Simulation summary

triclinic GaAl₇P₄As₄ [No. 1], neutral P vacancy (site 1 of 4), simulation box of 32 atoms by r²SCAN+D4 (remark: doubtful: the moment doesn't fit the electron count, so bands are partly filled on this k-mesh) → net spin moment of the cell 0.516 μB, largest spin moment on one atom 0.050 μB